Computed values

Task: estimate the HSE06 on r2SCAN+rVV10 geometries result for lanthanum-doped HfO2, antipolar orthorhombic phase (Pbca), 6.25% of cation sites doped, 1.56% of oxygen sites vacant as compensation (film constrained in plane to the (001) net of the polar phase, biaxially strained by 0%, own lowest-energy orientation, alloy modeled by one Hf30La2O63 SQS) (remark: not checked against measurements).
Answer: highest occupied state relative to that of the polar Pca2_1 film (anion alignment) -0.04 eV and conduction-band offset relative to the polar Pca21 film (anion-aligned) 0.08 eV

Task: estimate the PBE0-D3(BJ) on r2SCAN+rVV10 geometries result for one H2O molecule in B-doped silica glass with B/Si = 4/15 (simulated as Si30B8O72) (lowest-energy interstitial site of one cell, centre 2.04 Å from the nearest pristine host atom, shortest contact with the host O···B 1.63 Å) (remark: not checked against measurements; the glass is a bond-switching model).
Answer: E_sol (vs. free gas, < 0 if bound) -0.76 eV

Task: estimate the CCSD(T)//ωB97X-D3(BJ) result for the gas-phase oxidative addition RhCl(CO)2 + HF → RhHClF(CO)2 (remark: the same calculation in ωB97M-V missed its lab check on transition metals' reaction enthalpies).
Answer: ΔHr(T = 298 K) 34.4 kJ/mol

Task: estimate the DD-PBE0 on HSE06 geometries result for the Na_i–Mg_Si center in α-quartz SiO2 (space group No. 154) (charge 0, spin 1/2, about C1 symmetry, nucleus: Mg with 4 O at 1.82 to 1.97 Å, part of the defect, 1.97 Å from the atom with the most spin) (remark: the sign means little, as η is near 1).
Answer: ²⁵Mg nuclear quadrupole coupling constant -19.7 MHz